Formula; Symmetry; Method; Bulk modulus [GPa]
VIr7; Fm-3m, no. 225; HSEsol; 406
Ir2Ru; Immm; PET-OMAD-S (machine-learned potential); 364
HfTi3Ge2; Fmm2, no. 42; DFT-HSE06; 143
Pt2Cu3Ni3; Fmmm, no. 69; DFT-PBEsol; 219
TiSi3C4; Amm2; DFT-PBEsol; 203
In5P4Sb; I-4, no. 82; DFT-PBEsol; 61
BaSr3Co2Pd2N2; Fmmm, no. 69; SevenNet-0 (machine-learned potential); 59
TiPdNiGa; F-43m, no. 216; DFT-PBEsol; 180
Pt3SSe2Te3; P3m1, no. 156; HSE06+D3(BJ); 85
IrAuCu2; R3m, no. 160; PET-OMat-S (machine-learned potential); 182
BaAuSi3; I4mm, no. 107; DFT-PBEsol; 88
SrCuGa2Sn; Imm2; DFT-PBEsol; 61
Au8Sn; I4/mmm, no. 139; PET-OMat-S (machine-learned potential); 116
K2Sn2Se5O; P1, no. 1; MACE-MPA-0 (machine-learned potential); 14
CdSrICl3; R3m, no. 160; DFT-PBEsol; 10
AgHg2InTeSe3; Cm, no. 8; PET-MAD-S 1.6 (machine-learned potential); 42
Cu2CdGeS2Se2; Fmm2, no. 42; PET-MAD-S 1.6 (machine-learned potential); 64
Ag5Cu3; P4/mmm, no. 123; PET-OMat-S (machine-learned potential); 100
WNbCSn; P-3m1, no. 164; DFT-PBEsol; 195
AgCu8; I4/mmm; MACE-MPA-0 (machine-learned potential); 125
CuHg2GaTe4; Cm; DFT-PBEsol; 45
Cu2ZnSiO4; C2/m, no. 12; PBE0; 164
CuAl2Ga3O8; R3m, no. 160; MACE-MPA-0 (machine-learned potential); 180
SnPbGe3Si3; Pm, no. 6; DFT (LDA); 68